DFT results

Formula, Space group, System, Functional, Remark, Result
hexagonal BN, -, "antisite boron on the nitrogen sublattice paired with an interstitial hydrogen atom, at the measured lattice, charge 0, spin 1/2, about Cs symmetry, nucleus: N with 3 B at 1.43 to 1.46 Å, 2.66 Å from the atom with the most spin, mean of 2 alike", hybrid DFT (HSE06), -, local p-channel spin population (PAW-sphere projection) 0.013 electrons
wurtzite AlN, P63mc, "Mn on Al's site, charge +1, spin 3/2, about Cs symmetry, nucleus: Al with 4 N at 1.87 to 1.93 Å, 3.15 Å from the atom with the most spin, mean of 2 alike", DD-PBE0 on HSE06 geometries, -, ²⁷Al C_Q 4.40 MHz; local spin population from Voronoi analysis 0.009 electrons
Ga diffusion along the Σ5 (310)[001] symmetric tilt grain boundary in fcc Rh, -, -, RPBE, the same calculation in r2SCAN missed its lab check, solute segregation energy from the preferred site in bulk rhodium (negative for binding) -0.28 eV
amorphous In-Zn mixed oxide with a molar In-to-Zn ratio of 1:5, -, "O atom (bonded to 1 In and 3 Zn; 3.73 Å from the defect) at an O vacancy (charge +2; the missing O was bonded to 2 In and 2 Zn; nearest metals In at 2.2 Å, Zn at 2.2 Å, In at 2.4 Å, Zn at 2.5 Å and Zn at 3.2 Å)", HSE06 on r2SCAN geometries, such values missed their lab check; a learned potential made the glass; the structure isn't a minimum in HSE06, oxygen-17 quadrupolar coupling C_Q 1.80 MHz
CH3CH(CH3)OH(ads) on Mo(110) with an initial acetylacetonate coverage of 2.3 per nm², -, "1.75 nm² cell, acac: acetylacetonate", rev-vdW-DF2, this method missed its lab check on clean surfaces; the layer has a lower arrangement that the search missed, adsorption energy ΔE_ads (exothermic negative) -0.62 eV
orthorhombic Rh1 Si1, Pnma, interstitial manganese atom, DFT (r2SCAN), -, Bader charge on Mn 0.35 e; local magnetic moment on Mn 2.88 μ_B; defect relaxation volume 16.7 Å^3; shortest Mn-Si interatomic distance 2.21 Å; shortest Mn-Rh interatomic distance 2.47 Å
cubic ordered In0.25Al0.75P, P-43m, "titanium-for-indium substitution, an ordered alloy", DD-RSH-CAM, less sure for a partly filled d or f shell; this method missed its lab check, (+/0) thermodynamic transition level above the valence band edge 0.78 eV; (+/0) thermodynamic transition level below the conduction band edge 1.77 eV; (0/-) thermodynamic transition level above the valence band edge 1.98 eV; (0/-) thermodynamic transition level below the conduction band edge 0.57 eV
vacant O site near the boundary between non-crystalline Al2O3 and non-crystalline SiO2, -, "6.1 Å into the amorphous SiO2 from interface 1, total charge 0, reaction: among the atoms of Si-Si + a free H atom, a step that forms Si-H", DFT (r2SCAN), one path at one site in one model; may include a change elsewhere in the stack; the start is hardly a minimum; not checked against measurements, ΔE_IS vs. the neutral site and an isolated H atom -0.07 eV
cubic In1 P1, F-43m, "V_P at the In core of the Lomer edge dislocation, Burgers vector 1/2⟨110⟩, line along ⟨110⟩, glide plane (001), core structure: 5/7 ring, one defect per 16.7 Å of line", DFT (r2SCAN), the crystal between the cell's cores is strongly sheared, lowest-energy site to core center distance (q = +1) 3.9 Å; ΔV/V (Voronoi) of its most favorable site in the clean core (q = +1) -5.5 %
a shorted capacitor of polar (Pca21) Hf0.5Zr0.5O2 (001) between Mo(110) electrodes, -, "8 cation planes thick, ordered alloy, bcc Mo strained to fit the film, abrupt single-domain model, polarization counted from cubic fluorite, with Zn in place of all the outermost cations and 1 O removed for each outermost cation at its top interface, at the bottom electrode", LDA on r2SCAN+rVV10 geometries, the same calculation in r2SCAN+rVV10 missed its lab check; includes any change in the interface's bonding, Δφ_Bn on switching P from pointing toward the electrode to pointing away from it 0.26 eV
amorphous In-Ga-Zn oxide (In:Ga:Zn = 1:1:2), -, "O atom (bonded to 2 Ga and 1 Zn; 3.52 Å from the defect) at an O vacancy with one H 4.8 Å away (charge -1; as H on metal; the missing O was bonded to 1 In and 2 Zn; the metals nearest to the vacant site are In at 1.4 Å, Zn at 2.0 Å, Zn at 2.5 Å, Zn at 3.1 Å and Zn at 3.3 Å)", HSE06 on r2SCAN geometries, "such values missed their lab check; a learned potential made the glass; metals trap two of the electrons, and in HSE06 such forms are almost never as stable as charge +1", oxygen-17 quadrupolar coupling C_Q 5.67 MHz
GeSe2 glass, -, "reaction Ge-Se + H2O → Ge-OH + H-Se of one molecule with one Ge-Se bond, at one 2.4 Å bond picked as typical, with the attacked Ge bonded to 4 Se, and the leaving Se to 2 Ge at an angle of 101° to the bond", r2SCAN+rVV10, this method missed its lab check on reaction energies; a learned potential made the glass, reaction energy relative to the gas-phase molecule and the pristine glass (negative = exothermic) 0.45 eV
reaction in water of the OH⁻ anion with the silicon nitride model compound SiF3-N(SiH3)2 to break the Si–N bond, -, "2 further explicit waters, etchant at 1 mol/L, associative path", LC-ωPBE-D3(BJ)/SMD//B3LYP-D4, this method missed its lab check; ωB97M-V's Si-N barriers are far below those from measured etch rates, largest free energy barrier at 25 °C measured from the reactants or any preceding minimum 75.0 kJ mol⁻¹; log10 of the per-bond transition state theory rate in s⁻¹ at 25 °C in 1 M etchant -0.3
alpha-Al2O3, R-3c, "C on Al's site next to F on O's site, charge +3, spin 1/2, about C1 symmetry, nucleus: Al with 5 O at 1.81 to 2.00 Å, 2.0 Å from the atom with the most spin", hybrid DFT (HSE06), the isotropic part lacks core polarization, principal ²⁷Al hyperfine coupling of smallest magnitude -10.7 MHz; principal ²⁷Al hyperfine coupling of second-largest magnitude -13.4 MHz; largest-magnitude principal value of the ²⁷Al hyperfine tensor -13.7 MHz
amorphous Si3N4 with 4.3 NH2 and 4.3 NH per nm², -, "band of the C-H stretch of CH3 bonded to N (the highest in wavenumber of 3 such; 2 modes per cell) at the reacting site after the step N-H* + Hf(NMe2)4 → N-Hf(NMe2)3* + HNMe2, 1.2 nm² cell", rev-vdW-DF2, "not checked against measurements; one small patch, and a learned potential made the glass; the product may have lower forms", IR band intensity per simulation cell (electric field along the surface normal) 19 km/mol
tetragonal HfO2, -, gadolinium-for-hafnium substitution, DD-RSH-CAM, -, "Δr(Gd) from the lattice site, q = +1 0.11 Å"
cubic C, Fd-3m, "substitutional manganese atom, charge +1, spin 1, about C3v symmetry, nucleus: C with 4 C at 1.53 to 1.55 Å, 3.91 Å from the atom with the most spin, mean of 12 alike", r2SCAN on HSE06 geometries, in a test radical the isotropic part was over 25% off the all-electron value, carbon-13 contact hyperfine coupling -0.63 MHz; ¹³C anisotropic hyperfine parameter b (A∥ = a + 2b) -0.16 MHz
"dangling bond on an N atom bonded to two Si, near Si3N4/polar-GaN interfaces", -, "2.4 Å into the amorphous Si3N4 from interface 2, the N face, (000-1), of GaN against Si3N4, total charge +1, reaction: N-H + H on an anion → bare N + H2", HISS, "one path at one site in one model; the atom ends bonded to another, not bare; HSE06 and r2SCAN have different tops; not checked against measurements", reverse reaction barrier 1.26 eV
amorphous In-Zn mixed oxide with a molar In-to-Zn ratio of 1:3, -, "O atom (bonded to 1 In and 2 Zn; to 1 In and 3 Zn without the defect; 3.05 Å from the defect) at an O vacancy (charge 0; the missing O was bonded to 1 In and 3 Zn; nearest metals Zn at 1.5 Å, Zn at 1.5 Å, In at 2.1 Å, Zn at 2.5 Å and Zn at 3.0 Å)", HSE06 on r2SCAN geometries, such values missed their lab check; a learned potential made the glass; it may ionize in a larger cell, oxygen-17 quadrupolar coupling C_Q 3.72 MHz
tetragonal Al3 Ru2, I4/mmm, "tantalum diffusing by the vacancy mechanism, on Al's site, paired with a vacancy of Al", RPBE on r2SCAN geometries, "not checked against measurements; a lower, disordered structure isn't counted", binding energy of the solute–vacancy pair (positive values mean binding) 0.06 eV
dissociation of adsorbed SiCl3OCH(CH3)2 into adsorbed SiCl2OCH(CH3)2 and Cl on the Si/Ti-terminated Ti5Si3(0001) surface, -, -, harmonic transition-state theory on optB88-vdW//rev-vdW-DF2, the same calculation in rev-vdW-DF2 missed its lab check on barriers; the program warned about an electronic state; an earlier saddle may be higher; further bonds break past the saddle, log10 of the forward rate coefficient in s⁻¹ at 200 °C 12.8; log10 of the forward rate coefficient in s⁻¹ at 300 °C 12.7; log10 of the forward rate coefficient in s⁻¹ at 400 °C 12.7; base-10 logarithm of the per-site reverse rate constant in s⁻¹ at 300 °C and unit coverages -6.3; log₁₀ of the surface reaction probability per collision from the gas phase at 300 °C 0.0
"MIM structure with a monoclinic HfO2(010) dielectric, TiN(001) electrodes and 7.5 × 10¹⁴ cm⁻² of excess O", -, N atom (bonded to 5 Ti at 2.01 to 2.20 Å; 2.9 Å from the defect's centre; 2.5 Å into the electrode from the electrode's outer plane) at interstitial O (2.4 Å into the electrode from the electrode's outer plane) in a stack, LAK ΔSCF on r2SCAN geometries, atoms' shifts narrowly missed their lab check; one small model of the interface; includes a wider rearrangement of the stack, Fermi-level-referenced N 1s binding energy (calibrated with one measured line) 396.26 eV; N 1s binding energy shift with respect to the average peak position within the electrode without the defect -0.73 eV
in-layer Ru interstitial defect in free-standing ML 2H-MoS2, -, -, hybrid DFT (HSE06), the same atoms are lower as another defect; not checked against measurements, binding energy of the free neutral atom to the sheet (positive if bound) 0.57 eV
"vacancy-compensated, anion-doped Pca2₁ HfO2 with N on 3.12% of anion sites and 1.56% of O sites empty", -, "(001) film at 0% biaxial strain, Hf32O61N2 cell", r2SCAN+rVV10, -, "volume per cation 33.21 Å^3; mean polar off-site displacement of the anion sublattice from fluorite 0.274 Å; σ_∥ (mean in-plane stress, tensile positive) 0.0 GPa"
adsorbate-free Cu(110) surface, -, "ordered monolayer of the phosphonic acid C4H11O3P (R-PO(OH)2 → RPO3H* + ½ H2, R = butyl)", optB88-vdW on rev-vdW-DF2 geometries, this kind of calculation missed its lab check, "energetically most favorable coverage on a per-molecule basis (out of 3.19, 3.72 and 4.46) 4.46 molecules/nm²"
a free-standing (001) film of 6 cation layers cut from monoclinic (P21/c) ZrO2, -, "2×1 cell, bare, doped with 2 Sc for Zr and 1 O vacancy per 54 Å² cell, dopants in the middle layers", LDA on r2SCAN+rVV10 geometries, not checked against measurements; the doped film is only metastable; includes a rearrangement of a face, "E_sol(Sc), bixbyite Sc2O3 consumed, monoclinic ZrO2 released 0.658 eV per Sc; magnitude of the dopant-induced change in the vacuum potential step across the slab 0.23 eV"
a-In–Ga–Zn–O with cation ratio In:Ga:Zn = 2:1:3, -, "O atom (bonded to 2 In and 2 Zn at 1.96 to 2.20 Å), defect-free, quenched sample 5", HSE06 on r2SCAN geometries, such values missed their lab check; a learned potential made the glass, oxygen-17 quadrupolar coupling C_Q -2.52 MHz
amorphous Ga-Zn mixed oxide with a molar Ga-to-Zn ratio of 2:1, -, "O atom (bonded to 3 Ga at 1.85 to 1.98 Å), defect-free, quenched sample 7", HSE06 on r2SCAN geometries, such values missed their lab check; a learned potential made the glass, oxygen-17 quadrupolar coupling C_Q 5.90 MHz
the intermediate in the aqueous cleavage of the Si-H bond of SiH(SiH3)2-H (a cluster model of silicon) by F⁻, -, "no further explicit waters, etchant at 1 mol/L, associative path; at this point: adduct", ωB97M-V/SMD//B3LYP-D4, -, Wiberg index of the scissile Si–H bond to the leaving group 0.89; IAO atomic charge at the Si centre 0.59 e; intrinsic atomic orbital (IAO) charge of the departing hydrogen -0.19 e; Wiberg bond index of the newly formed Si–F bond 0.34
a-In–Ga–Zn–O with cation ratio In:Ga:Zn = 1:3:6, -, "Zn atom (bonded to 4 O; to 5 O without the defect; 3.57 Å from the defect) at interstitial H (charge -1; as a hydroxyl; nearest metals Zn at 2.2 Å, Zn at 2.4 Å, Ga at 2.4 Å, Zn at 2.7 Å and Zn at 2.8 Å)", DFT (r2SCAN), "such values missed their lab check; a learned potential made the glass; metals trap two of the electrons, and in HSE06 such forms are almost never as stable as charge +1; includes a lasting rearrangement of the glass", ⁶⁷Zn C_Q 38.0 MHz; asymmetry parameter of the nuclear quadrupole interaction 0.36
wurtzite GaN, P63mc, "interstitial lithium atom, charge +1, C3v symmetry", DFT (r2SCAN), -, mean separation of the defect's lithium atom from 3 neighbouring nitrogen atoms 1.947 Å; total magnetic moment (spin contribution) 0 μ_B
amorphous Ga-Zn mixed oxide with a molar Ga-to-Zn ratio of 1:2, -, "Zn atom (bonded to 4 O at 1.89 to 2.03 Å), defect-free, quenched sample 6", HSE06 on r2SCAN geometries, such values missed their lab check; a learned potential made the glass, ⁶⁷Zn C_Q 18.9 MHz